First-principles data

Crystal; Symmetry; Theory; Result
LaFe3Al9; C2/m, #12; DFT (r2SCAN); ΔHf -0.32 eV atom⁻¹
KMnBr2F; P4/mmm; r²SCAN+U+rVV10 shifted to the HSE06 gap; "n∞ 1.76; clamped-ion dielectric permittivity ε(∞) 3.11; refractive index n (λ = 589 nm) 1.80; static electronic birefringence 0.127; birefringence (λ = 589 nm) 0.141; Abbe value 34"
BaPd2Si2; C2/m; DFT (r2SCAN); "energy width ΔE of the hyperbolic window 0.00 eV; average interband contribution to Im(ε) in the 800–2500 nm range 14"
Y4PtSe3; I4/mmm; DFT (r2SCAN); "colour parameter L* 60; CIE a* 6; b* (CIELAB color) 2; chroma (C*ab) 6"